Calculated properties

formula  space group  case  theory  remark  result
cubic In4PN3  P-43m  neutral nitrogen monovacancy, periodic cell with 32 atoms  PBEsol  doubtful: the moment doesn't fit the electron count, so bands are partly filled on this k-mesh  total spin magnetic moment of the cell 0.852 Bohr magnetons; largest local spin magnetic moment μ_spin 0.075 Bohr magnetons
hexagonal ordered W0.5Mo0.5Te2  P-6m2  aluminum-for-molybdenum substitution, substituted fraction x = 1/4  HSE06  doubtful  total spin magnetic moment of the cell 1 Bohr magnetons
β-Ga2Se3  Cc  neutral gallium monovacancy (site 2 of 2), periodic cell with 30 atoms  PBEsol  -  total spin magnetic moment of the cell 0.964 Bohr magnetons; largest local spin magnetic moment μ_spin 0.138 Bohr magnetons
monoclinic ordered AlP0.2As0.8  Cm  neutral aluminum monovacancy (site 3 of 5), periodic cell with 30 atoms  PBE  doubtful  total spin magnetic moment of the cell 1 Bohr magnetons
rhombohedral ordered Al0.5In0.5N  R3m  carbon-for-nitrogen substitution (next to 3 Al and 1 In), 25% C doping  PBE+D3  doubtful  total spin magnetic moment of the cell 0.278 Bohr magnetons; largest local spin magnetic moment μ_spin 0.196 Bohr magnetons
orthorhombic SiSe2  Ibam  Al substituting for Si, under +1% of biaxial strain in the (100) plane, 8.33% Al  rev-vdW-DF2  doubtful: the moment doesn't fit the electron count, so bands are partly filled on this k-mesh  total spin magnetic moment of the cell 0.766 Bohr magnetons; largest local spin magnetic moment μ_spin 0.058 Bohr magnetons
monoclinic ordered Ga0.2Al0.8P  Cm  neutral phosphorus monovacancy (site 2 of 5), periodic cell with 30 atoms  PBE  doubtful: the moment doesn't fit the electron count, so bands are partly filled on this k-mesh  total spin magnetic moment of the cell 0.502 Bohr magnetons; largest local spin magnetic moment μ_spin 0.059 Bohr magnetons
rhombohedral ReAg2Cl6  R-3  neutral silver monovacancy, periodic cell with 36 atoms  PBEsol  -  total spin magnetic moment of the cell 11 Bohr magnetons; largest local spin magnetic moment μ_spin 2.210 Bohr magnetons
monoclinic ScTaO4  Pc  nitrogen-for-oxygen substitution (site 1 of 4), 6.25% N doping  WC  -  total spin magnetic moment of the cell 1 Bohr magnetons; largest local spin magnetic moment μ_spin 0.592 Bohr magnetons
monoclinic Li6GeMoO8  P2  fluorine-for-oxygen substitution (next to 5 Li and 1 Mo), 6.25% F doping  PBE  -  total spin magnetic moment of the cell 1 Bohr magnetons
monoclinic ordered Ge0.5Si0.5O2  P2_1  nitrogen-for-oxygen substitution (site 1 of 4), substituted fraction x = 1/16  PBE  -  total spin magnetic moment of the cell 1 Bohr magnetons; largest local spin magnetic moment μ_spin 0.563 Bohr magnetons
tetragonal PbTiO3  -  silver-for-lead substitution, 25% Ag doping  LDA  doubtful  total spin magnetic moment of the cell 0.068 Bohr magnetons; largest local spin magnetic moment μ_spin 0.010 Bohr magnetons
rhombohedral ordered Mg0.25Cd0.5Zn0.25Se  R3m  arsenic-for-selenium substitution (next to 3 Cd and 1 Mg), 6.25% As doping  LAK  doubtful: the moment doesn't fit the electron count, so bands are partly filled on this k-mesh  total spin magnetic moment of the cell 0.778 Bohr magnetons; largest local spin magnetic moment μ_spin 0.234 Bohr magnetons
cubic ordered Mg0.75Zn0.25Te  P-43m  aluminum-for-magnesium substitution, substituted fraction x = 1/12  PBE  doubtful  total spin magnetic moment of the cell 0.226 Bohr magnetons; largest local spin magnetic moment μ_spin 0.029 Bohr magnetons
rhombohedral InAlS3  R3c  titanium-for-indium substitution, substituted fraction x = 1/6  PBE  -  total spin magnetic moment of the cell 1 Bohr magnetons; largest local spin magnetic moment μ_spin 0.729 Bohr magnetons
tetragonal AlPO4  I-4  silicon-for-phosphorus substitution, substituted fraction x = 1/5  PBEsol  -  total spin magnetic moment of the cell 1 Bohr magnetons; largest local spin magnetic moment μ_spin 0.164 Bohr magnetons
α-Si3N4  P31c  Ga substituting for Si (site 2 of 2), 1 in 12  PBEsol  doubtful: the moment doesn't fit the electron count, so bands are partly filled on this k-mesh  total spin magnetic moment of the cell 0.500 Bohr magnetons; largest local spin magnetic moment μ_spin 0.080 Bohr magnetons
GaSe  P-6m2  Si substituting for Ga (site 1 of 2), 1 in 16  PBE+D3(BJ)  doubtful  total spin magnetic moment of the cell 0.186 Bohr magnetons; largest local spin magnetic moment μ_spin 0.015 Bohr magnetons
monoclinic Na3AlP2  C2/c  silicon-for-phosphorus substitution, substituted fraction x = 1/8  LDA  -  total spin magnetic moment of the cell 1 Bohr magnetons; largest local spin magnetic moment μ_spin 0.579 Bohr magnetons
trigonal TiSn2Se6  P-3m1  arsenic-for-selenium substitution (site 3 of 3), substituted fraction x = 1/24  HSE06  doubtful  total spin magnetic moment of the cell 0.999 Bohr magnetons; largest local spin magnetic moment μ_spin 0.243 Bohr magnetons
orthorhombic ordered Zr0.5Ti0.5O2  Pnc2  neutral zirconium monovacancy, periodic cell with 24 atoms  PBE  -  total spin magnetic moment of the cell 4 Bohr magnetons; largest local spin magnetic moment μ_spin 0.576 Bohr magnetons
orthorhombic AsSbSe3  Pnma  silicon-for-antimony substitution, substituted fraction x = 1/8  HSE06@PBE  -  total spin magnetic moment of the cell 0.996 Bohr magnetons; largest local spin magnetic moment μ_spin 0.168 Bohr magnetons
monoclinic Ga2Al2SnO8  C2/m  phosphorus-for-oxygen substitution (next to 2 Al and 1 Sn), 4.17% P doping  PBE  doubtful  total spin magnetic moment of the cell 1 Bohr magnetons
NaH  I4/mmm  Ba substituting for Na, under +1% of biaxial strain in the (001) plane, 1 in 16  HSE06  doubtful  total spin magnetic moment of the cell 0.250 Bohr magnetons; largest local spin magnetic moment μ_spin 0.054 Bohr magnetons